We ran TASK on La₂PdCuGe₂ in P6̄m2, No. 187 and found that its calculated E_gap is 0.00 eV.